Calculated properties

Mn<sub>7</sub>Ga<sub>2</sub>O<sub>6</sub> (manganese gallium oxide) (C2/m) was studied in PBEsol+DMFT, where its maximum long-time d-shell magnetic moment in the paramagnetic phase equals 4.661 μ_B and its largest instantaneous d-shell magnetic moment equals 4.701 μ_B.

Within PBEsol+DMFT, titanium(II) chloride (Fmm2) (under biaxial strain of +0.5% in the (010) plane) is found to have a maximum long-time d-shell magnetic moment in the paramagnetic phase of 0.043 μ_B and a largest instantaneous d-shell magnetic moment of 1.551 μ_B.

WMoAs2Br2 (P3m1) (+1% biaxial strain in the (0001) plane) was studied in PBEsol+DMFT, where its maximum long-time d-shell magnetic moment in the paramagnetic phase equals 0.000 μ_B and its largest instantaneous d-shell magnetic moment equals 1.721 μ_B.

the Mn-Fe-Al compound MnFe<sub>6</sub>Al<sub>5</sub> (Cmmm) was studied in PBEsol+DMFT, where its maximum long-time d-shell magnetic moment in the paramagnetic phase equals 2.331 μ_B and its largest instantaneous d-shell magnetic moment equals 2.799 μ_B.